Computed values

At the r2SCAN+U level, CuFeF6 (P21/c, #14) shows a volumetric mass density of 4.23 g cm⁻³.